First-principles data

Crystal & Symmetry & Functional & N_4d(E$_F$) of Sr in states/(eV·Sr atom) & N_3d(E$_F$) of Cu in states/(eV·Cu atom) & N_5p(E$_F$) of I in states/(eV·I atom) & N_2p(E$_F$) of O in states/(eV·O atom) \\
\hline
tetragonal CuSr$_2$IO$_6$ & I4/m & r2SCAN & 0.002 & 0.61 & 0.010 & 0.043 \\